Relaxed structures from a DFT study of interstitial Li at the P core of the 90° Shockley partial in InP (F-43m)

They can include metastable forms and reference structures, such as a clean host or a free molecule. Learned potentials proposed many of the starting structures, and made any amorphous part.

The defect in the dipole's cell (In288LiP288, charge -3), relaxed in r2SCAN:
577
Lattice="20.4103 -20.5032 0.021 22.9027 20.5032 -0.0398 0 0 16.707" pbc="T T T"
P 21.224 -17.533 0.017
In 23.617 -16.672 0.021
P 16.297 -14.083 0.014
P 23.509 -14.115 0.014
In 18.711 -13.238 0.017
P 11.417 -10.676 0.025
P 18.675 -10.677 0.014
P 25.852 -10.68 0.005
In 21.088 -9.826 0.013
P 21.121 -7.268 0.012
P 28.245 -7.315 0.007
In 30.645 -6.489 0.02
In 8.941 -6.385 0.024
In 16.322 -6.398 0.006
In 23.534 -6.403 0.01
P 30.641 -3.974 0.013
P 37.663 -3.881 0
P 8.841 -3.828 0.026
P 16.465 -3.845 0.003
P 23.671 -3.849 0.005
In 3.961 -2.996 0.015
In 18.912 -2.986 0.011
In 26.087 -2.954 0.004
P 19.342 -0.452 0.006
In 1.133 0.416 0.01
In 8.187 0.396 0.046
In 21.758 0.429 0.005
P 22.082 2.981 0.004
P 36.9 2.985 -0.02
P 15.002 3.108 -0.007
In 24.52 3.834 0.011
In 17.376 3.913 0.007
P 31.916 6.3 0.022
P 24.607 6.398 0.003
P 17.435 6.456 0.008
In 27.041 7.218 0.012
In 34.317 7.237 -0.005
In 19.829 7.29 0
P 12.638 9.802 -0.005
P 19.832 9.841 -0.001
P 27.056 9.79 0
In 15.029 10.654 0.015
In 22.231 10.689 -0.007
In 29.473 10.652 0.006
P 14.984 13.195 0.043
P 22.174 13.246 -0.016
P 29.434 13.221 -0.01
In 17.359 14.073 -0.008
In 24.581 14.09 -0.018
P 24.454 16.647 -0.032
In 19.615 17.511 -0.033
In 32.952 -2.924 0.121
P 3.554 -0.455 0.078
In 31.983 3.687 0.064
In 14.524 0.6 0.21
P 32.556 -0.434 0.273
In 12.044 0.597 1.478
P 12.736 -3.729 1.939
In 12.658 -6.308 2.039
P 36.372 -0.469 2.031
In 25.438 0.396 2
In 40.891 0.446 2.043
P 11.424 3.04 2.027
In 6.761 3.893 2.043
In 9.071 7.29 2.04
P 17.632 -17.507 2.105
In 20.038 -16.659 2.109
P 19.919 -14.102 2.105
P 27.09 -14.065 2.077
In 22.322 -13.254 2.103
In 15.071 -13.237 2.11
P 15.049 -10.663 2.102
P 22.274 -10.7 2.1
P 29.45 -10.676 2.084
In 31.856 -9.856 2.099
In 10.209 -9.785 2.119
In 17.472 -9.813 2.105
In 24.673 -9.841 2.1
P 24.68 -7.297 2.1
P 31.828 -7.326 2.109
P 10.22 -7.194 2.11
P 17.509 -7.249 2.109
In 27.08 -6.453 2.099
In 19.937 -6.4 2.103
In 34.195 -6.422 2.139
P 27.133 -3.922 2.101
P 5.218 -3.836 2.115
P 20.081 -3.843 2.108
In 29.53 -3.101 2.127
In 22.515 -2.97 2.093
In 36.487 -3.025 2.101
In 15.261 -2.933 2.068
P 15.885 -0.446 2.122
P 22.949 -0.435 2.075
In 4.795 0.421 2.146
In 18.255 0.428 2.113
P 4.399 2.967 2.084
P 18.507 2.986 2.09
P 25.753 2.956 2.073
In 28.25 3.721 2.086
In 35.644 3.796 2.102
In 13.786 3.947 2.056
In 20.908 3.85 2.091
P 28.267 6.32 2.081
P 21.004 6.41 2.087
P 35.563 6.377 2.078
P 13.84 6.479 2.087
In 30.696 7.185 2.102
In 16.24 7.287 2.096
In 23.412 7.263 2.088
P 16.231 9.831 2.105
P 23.433 9.827 2.082
P 30.709 9.781 2.089
In 18.623 10.679 2.086
In 25.848 10.672 2.082
P 18.569 13.229 2.079
P 25.806 13.238 2.075
In 20.956 14.091 2.072
In 28.221 14.105 2.08
P 20.83 16.644 2.054
In 23.218 17.5 2.055
P 22.883 20.051 2.053
P 34.124 -3.888 2.177
In 7.637 -2.929 2.152
P 29.96 -0.65 2.176
P 33.239 2.839 2.175
P 7.246 -0.387 2.266
In 33.949 0.186 2.27
Li 31.358 1.099 2.991
P 12.308 -0.429 3.862
In 11.629 -2.894 4.097
In 37.407 0.457 4.136
P 14.923 2.971 4.127
In 10.268 3.942 4.126
P 10.261 6.482 4.129
P 21.237 -17.526 4.199
In 23.635 -16.668 4.198
P 16.305 -14.085 4.197
P 23.517 -14.113 4.192
In 18.717 -13.24 4.196
In 25.91 -13.249 4.183
P 11.42 -10.684 4.202
P 18.678 -10.683 4.19
P 25.86 -10.7 4.185
In 28.258 -9.851 4.178
In 13.829 -9.773 4.183
In 21.09 -9.833 4.19
P 21.119 -7.278 4.189
P 28.25 -7.317 4.186
P 13.847 -7.188 4.161
In 30.651 -6.494 4.205
In 16.296 -6.368 4.193
In 23.526 -6.411 4.189
In 9.018 -6.257 4.2
P 30.642 -3.989 4.224
P 23.642 -3.864 4.191
P 37.696 -3.885 4.178
P 16.406 -3.805 4.199
P 9.055 -3.648 4.208
In 3.933 -3.006 4.193
In 18.874 -2.967 4.185
In 26.057 -3.007 4.204
P 3.554 -0.459 4.188
P 26.363 -0.469 4.197
P 19.325 -0.435 4.239
P 39.811 -0.429 4.165
In 1.15 0.424 4.171
In 14.702 0.398 4.199
In 21.761 0.427 4.169
P 29.461 2.822 4.171
P 22.097 2.979 4.169
P 36.92 2.989 4.189
P 7.879 3.098 4.154
In 17.312 3.838 4.168
In 24.537 3.822 4.154
In 39.327 3.859 4.166
P 31.913 6.309 4.206
P 17.404 6.398 4.178
P 24.624 6.394 4.163
In 27.055 7.233 4.153
In 34.328 7.228 4.171
In 12.657 7.303 4.173
In 19.803 7.253 4.173
P 12.639 9.838 4.174
P 19.818 9.81 4.17
P 27.081 9.813 4.161
In 15.031 10.683 4.188
In 22.217 10.671 4.169
In 29.502 10.696 4.167
P 14.988 13.224 4.199
P 22.164 13.229 4.161
P 29.502 13.285 4.16
In 17.373 14.074 4.171
In 24.568 14.077 4.16
P 24.434 16.634 4.151
In 19.644 17.517 4.151
In 32.953 -2.961 4.26
In 28.829 0.191 4.277
In 31.988 3.72 4.291
P 32.696 -0.458 4.383
In 8.365 0.581 4.395
In 10.847 0.586 5.665
P 36.294 -0.471 6.191
P 11.437 3.034 6.186
In 28.206 3.777 6.224
In 13.827 3.861 6.23
P 13.838 6.416 6.24
P 28.246 6.36 6.245
In 23.412 7.247 6.248
In 9.072 7.284 6.229
In 25.845 10.654 6.247
P 25.796 13.219 6.244
In 28.21 14.082 6.241
P 20.841 16.639 6.245
In 23.228 17.504 6.248
P 17.636 -17.514 6.302
In 20.042 -16.66 6.294
P 19.92 -14.101 6.288
P 27.09 -14.071 6.285
In 22.325 -13.25 6.282
In 15.069 -13.234 6.282
P 15.045 -10.664 6.268
P 22.281 -10.693 6.28
P 29.453 -10.678 6.267
In 31.855 -9.852 6.286
In 10.207 -9.787 6.287
In 17.469 -9.823 6.276
In 24.681 -9.824 6.269
P 17.506 -7.264 6.268
P 24.701 -7.277 6.277
P 31.841 -7.323 6.292
P 10.218 -7.197 6.286
In 19.929 -6.412 6.274
In 27.107 -6.423 6.274
In 34.211 -6.432 6.312
In 12.654 -6.312 6.273
P 5.197 -3.866 6.271
P 20.057 -3.859 6.269
P 27.199 -3.886 6.289
P 34.147 -3.894 6.335
P 12.722 -3.727 6.279
In 22.481 -2.99 6.272
In 36.502 -3.018 6.255
In 7.604 -2.937 6.274
In 15.226 -2.917 6.31
In 29.578 -2.947 6.291
P 22.85 -0.45 6.278
P 30.163 -0.508 6.299
P 6.998 -0.447 6.325
In 4.632 0.413 6.312
In 18.095 0.434 6.313
In 25.252 0.44 6.27
In 40.939 0.442 6.259
P 4.389 2.972 6.273
P 18.483 2.979 6.26
P 25.717 2.977 6.252
In 20.899 3.832 6.252
In 35.656 3.812 6.296
In 6.761 3.883 6.27
P 21 6.396 6.258
P 35.563 6.386 6.265
In 30.677 7.21 6.277
In 16.226 7.271 6.262
P 16.227 9.821 6.269
P 23.429 9.812 6.252
P 30.701 9.799 6.259
In 18.625 10.661 6.259
P 18.577 13.209 6.252
In 20.962 14.085 6.253
P 22.943 20.062 6.254
P 15.634 -0.38 6.424
P 33.252 2.888 6.405
In 33.86 0.343 6.469
P 10.575 -0.445 8.037
In 28.818 0.354 8.193
P 13.872 -7.246 8.338
P 37.682 -3.922 8.34
In 26.04 -2.981 8.346
In 11.256 -2.915 8.27
P 39.784 -0.454 8.343
In 37.383 0.396 8.266
P 29.337 2.912 8.347
P 7.939 2.972 8.334
P 22.075 2.984 8.349
P 15.006 3.105 8.342
In 24.512 3.84 8.338
In 10.297 3.891 8.285
P 10.259 6.436 8.308
P 24.603 6.402 8.346
In 27.035 7.224 8.338
In 34.288 7.216 8.346
In 12.659 7.254 8.327
In 19.835 7.282 8.349
P 12.646 9.79 8.333
P 27.052 9.795 8.341
In 22.235 10.679 8.345
In 29.471 10.653 8.348
P 22.177 13.236 8.343
P 29.433 13.221 8.338
In 17.375 14.04 8.34
In 24.585 14.08 8.339
P 24.46 16.637 8.335
In 19.629 17.491 8.335
P 21.241 -17.53 8.384
In 23.63 -16.663 8.38
P 16.285 -14.094 8.376
P 23.521 -14.104 8.371
In 18.702 -13.245 8.374
In 25.902 -13.203 8.358
P 11.403 -10.693 8.38
P 18.667 -10.684 8.369
P 25.872 -10.659 8.359
In 13.825 -9.819 8.361
In 21.082 -9.832 8.366
In 28.276 -9.817 8.352
P 21.111 -7.275 8.367
P 28.292 -7.273 8.36
In 8.939 -6.383 8.375
In 16.31 -6.407 8.361
In 23.522 -6.412 8.362
In 30.694 -6.427 8.372
P 16.449 -3.853 8.358
P 23.632 -3.859 8.367
P 30.754 -3.887 8.362
P 8.841 -3.827 8.377
In 3.967 -3.001 8.376
In 18.892 -2.992 8.364
P 19.309 -0.457 8.36
P 26.37 -0.442 8.359
In 1.167 0.421 8.409
In 8.188 0.396 8.398
In 21.71 0.439 8.352
P 36.903 2.936 8.375
In 31.828 3.696 8.411
In 39.304 3.848 8.353
In 17.381 3.91 8.353
P 31.873 6.304 8.367
P 17.438 6.456 8.352
P 19.833 9.834 8.352
In 15.031 10.659 8.359
P 14.983 13.204 8.382
In 33.151 -3.067 8.532
P 3.578 -0.457 8.45
In 14.532 0.595 8.557
P 33.895 -0.599 9.077
In 12.049 0.593 9.827
P 35.915 -0.623 10.104
P 12.732 -3.73 10.293
P 29.881 -0.494 10.324
P 27.088 -14.07 10.43
P 29.445 -10.691 10.435
In 31.856 -9.906 10.439
P 31.833 -7.381 10.438
P 24.703 -7.275 10.447
In 27.108 -6.422 10.441
In 12.655 -6.31 10.393
P 27.19 -3.873 10.428
In 36.476 -3.125 10.431
In 29.595 -3.037 10.432
In 15.255 -2.934 10.425
In 25.242 0.447 10.437
In 40.876 0.434 10.444
P 4.406 2.964 10.441
P 11.428 3.036 10.377
P 18.508 2.987 10.443
P 25.683 2.985 10.443
In 35.514 3.687 10.426
In 20.911 3.849 10.448
In 28.154 3.807 10.434
In 6.765 3.889 10.397
In 13.791 3.941 10.407
P 35.497 6.297 10.425
P 21.006 6.409 10.443
P 28.233 6.38 10.442
P 13.843 6.473 10.436
In 9.07 7.276 10.391
In 16.244 7.281 10.442
In 23.416 7.26 10.443
P 16.231 9.826 10.45
P 23.435 9.822 10.438
P 30.699 9.798 10.44
In 18.626 10.67 10.443
In 25.852 10.664 10.436
P 18.568 13.22 10.443
P 25.81 13.23 10.431
In 20.958 14.079 10.432
In 28.225 14.099 10.435
P 20.83 16.633 10.426
In 23.219 17.493 10.419
P 22.872 20.044 10.431
P 17.646 -17.516 10.465
In 20.048 -16.655 10.468
P 19.919 -14.1 10.459
In 15.015 -13.286 10.461
In 22.323 -13.246 10.456
P 15.023 -10.702 10.456
P 22.281 -10.691 10.451
In 10.204 -9.783 10.47
In 17.448 -9.838 10.458
In 24.681 -9.825 10.45
P 17.492 -7.27 10.464
P 10.217 -7.193 10.462
In 34.209 -6.536 10.532
In 19.918 -6.415 10.457
P 20.05 -3.855 10.466
P 5.224 -3.841 10.473
In 22.475 -2.98 10.453
In 7.642 -2.931 10.507
P 15.88 -0.448 10.482
P 22.821 -0.434 10.463
In 4.813 0.42 10.511
In 18.249 0.43 10.477
P 33.007 2.845 10.542
In 30.673 7.209 10.457
P 7.26 -0.39 10.623
P 34.135 -4.01 10.656
In 32.236 0.362 10.785
P 12.308 -0.428 12.216
P 39.565 -0.44 12.439
In 28.783 0.388 12.409
In 37.055 0.403 12.376
P 16.275 -14.115 12.541
P 23.512 -14.116 12.543
In 18.692 -13.258 12.543
In 25.905 -13.259 12.535
P 18.668 -10.696 12.54
P 25.847 -10.711 12.536
In 28.245 -9.879 12.528
In 13.821 -9.781 12.533
In 21.081 -9.839 12.539
P 21.119 -7.281 12.537
P 28.227 -7.346 12.531
P 13.842 -7.194 12.514
In 30.643 -6.608 12.529
In 16.29 -6.374 12.548
In 23.527 -6.409 12.532
P 30.605 -4.101 12.495
P 23.648 -3.857 12.53
In 3.937 -3.01 12.549
In 26.06 -2.994 12.515
In 11.63 -2.893 12.453
P 3.558 -0.464 12.544
P 26.379 -0.447 12.52
In 1.156 0.42 12.531
P 29.345 2.918 12.536
P 14.924 2.973 12.483
P 22.081 2.985 12.542
P 36.855 2.959 12.489
P 7.882 3.093 12.507
In 17.315 3.837 12.524
In 24.514 3.843 12.545
In 39.287 3.823 12.491
In 10.271 3.932 12.478
P 17.405 6.398 12.531
P 24.617 6.409 12.535
P 10.261 6.471 12.48
In 27.047 7.247 12.541
In 34.299 7.218 12.516
In 12.658 7.285 12.526
In 19.804 7.253 12.531
P 12.639 9.817 12.526
P 19.818 9.811 12.531
P 27.079 9.823 12.528
In 22.22 10.666 12.526
In 29.502 10.698 12.529
P 22.166 13.224 12.521
P 29.504 13.286 12.518
In 17.365 14.067 12.532
In 24.571 14.071 12.516
P 24.439 16.628 12.508
In 19.608 17.521 12.496
P 21.245 -17.531 12.551
In 23.639 -16.669 12.551
P 11.411 -10.692 12.55
In 9.02 -6.257 12.555
P 37.661 -3.882 12.551
P 16.399 -3.81 12.558
P 9.057 -3.649 12.564
In 18.864 -2.97 12.55
P 19.298 -0.435 12.617
In 14.701 0.399 12.558
In 21.723 0.437 12.584
In 31.842 3.746 12.625
P 31.872 6.335 12.566
In 15.04 10.635 12.553
P 14.999 13.17 12.593
In 32.897 -3.13 12.724
In 8.372 0.578 12.753
P 32.199 -0.649 13.223
In 10.85 0.585 14.024
P 30.184 -0.681 14.24
P 36.11 -0.48 14.544
In 40.827 0.425 14.524
P 11.438 3.033 14.543
P 17.615 -17.52 14.621
In 20.027 -16.67 14.631
P 19.908 -14.11 14.632
P 27.085 -14.079 14.637
In 22.314 -13.258 14.631
In 15.072 -13.229 14.63
P 15.049 -10.659 14.617
P 22.27 -10.701 14.629
P 29.444 -10.694 14.618
In 31.85 -9.881 14.638
In 10.209 -9.787 14.64
In 17.473 -9.819 14.627
In 24.669 -9.836 14.621
P 31.821 -7.355 14.646
P 17.514 -7.26 14.62
P 24.685 -7.288 14.623
P 10.22 -7.196 14.64
In 27.09 -6.453 14.622
In 19.938 -6.408 14.626
In 12.656 -6.311 14.626
P 5.2 -3.867 14.627
P 20.077 -3.854 14.62
P 27.147 -3.908 14.611
P 12.722 -3.726 14.634
In 29.558 -3.166 14.58
In 22.506 -2.983 14.628
In 36.439 -3.03 14.631
In 7.607 -2.939 14.629
P 22.918 -0.447 14.638
P 4.39 2.969 14.626
P 18.478 2.982 14.623
P 25.709 2.973 14.631
In 20.893 3.838 14.625
In 28.179 3.78 14.643
In 35.636 3.836 14.606
In 6.762 3.877 14.622
In 13.826 3.863 14.587
P 13.835 6.418 14.602
P 20.996 6.401 14.62
P 28.248 6.361 14.631
P 35.563 6.405 14.603
In 9.069 7.27 14.58
In 16.229 7.259 14.622
In 23.408 7.254 14.621
P 16.232 9.805 14.639
P 23.429 9.816 14.615
P 30.701 9.803 14.624
In 18.622 10.67 14.617
In 25.846 10.657 14.615
P 18.569 13.223 14.616
P 25.799 13.22 14.604
In 20.955 14.094 14.603
In 28.212 14.08 14.599
P 20.823 16.652 14.584
In 23.214 17.51 14.588
P 22.865 20.063 14.564
In 34.196 -6.481 14.689
In 15.225 -2.916 14.669
P 7.001 -0.448 14.68
In 4.637 0.411 14.664
In 18.084 0.438 14.691
In 25.349 0.418 14.669
P 33.242 2.93 14.658
In 30.68 7.216 14.658
P 34.109 -3.949 14.774
P 15.626 -0.378 14.788
In 33.734 0.398 14.972
P 10.574 -0.445 16.395
In 11.256 -2.916 16.626
P 26.685 -0.459 16.628
P 39.75 -0.435 16.649
In 29.359 0.288 16.647
In 37.339 0.444 16.588
In 10.296 3.894 16.641
In 25.891 -13.221 16.709
In 13.838 -9.805 16.713
In 28.255 -9.849 16.704
P 13.882 -7.234 16.69
P 29.488 2.884 16.679
P 7.939 2.972 16.689
In 39.31 3.857 16.683
P 10.257 6.439 16.664
In 12.655 7.264 16.688
